First-principles data

KLu2NbO6 [C2/m]; GGA-PBEsol (remark: doubtful); electron effective mass: 2.60 m_0
Bi2GeSb2Te7 [No. 164]; r²SCAN+rVV10; electron effective mass: 0.19 m_0
BiNa2SeTe3Y [No. 6]; mTASK (remark: doubtful); electron effective mass: 0.31 m_0
Ba6S3Se5Zr [No. 42]; optB88-vdW; electron effective mass: 0.61 m_0
AgCdCuSiTe4 [No. 82]; GGA-PBEsol (remark: doubtful: the gap is so narrow that the bands may be inverted); electron effective mass: 0.04 m_0
AsGeNa [No. 156]; PBEsol+D3 (remark: doubtful: the gap is so narrow that the bands may be inverted); electron effective mass: 0.21 m_0
LaAgTe2 [P212121]; HISS; electron effective mass: 0.56 m_0
Ba3MgO4 [Pmmm]; r²SCAN (remark: doubtful); electron effective mass: 0.57 m_0
SnHfSi2O8 [P2/m]; LDA; electron effective mass: 0.55 m_0
La2LuO6Y [No. 14]; r²SCAN; electron effective mass: 2.23 m_0
Ge2LuO7Sc [No. 5]; r²SCAN; electron effective mass: 0.45 m_0
BrCl3Li2Mg [No. 38]; GGA-PBEsol; electron effective mass: 0.36 m_0
B4As3P [P-43m]; GFN1-xTB (tight binding); electron effective mass: 0.36 m_0
MgCdZn2O4 [P-42m]; GGA-PBEsol; electron effective mass: 0.16 m_0
Mg4S3O5 [R3]; r²SCAN+D3(BJ)-ATM (remark: doubtful); electron effective mass: 1.31 m_0
tricesium hexafluoroscandate (Cs3ScF6) [No. 87]; GGA-PBEsol; electron effective mass: 0.46 m_0
HgKNaTe [No. 216]; mBJ; electron effective mass: 0.37 m_0
Cd2Mg3Te6Zn [No. 115]; r²SCAN; electron effective mass: 0.16 m_0
MgPb4S5 [No. 71]; r²SCAN; electron effective mass: 0.24 m_0
BiK2NbO6 [No. 225]; r²SCAN; electron effective mass: 0.25 m_0
Ca2H5Ir [No. 107]; r²SCAN; electron effective mass: 0.60 m_0
BeCs4P2 [No. 166]; r²SCAN; electron effective mass: 0.38 m_0
calcium indium sulfide (CaIn2S4) [No. 66]; r²SCAN; electron effective mass: 0.29 m_0
Ba2FeH6 [No. 225]; r²SCAN (remark: doubtful); electron effective mass: 1.25 m_0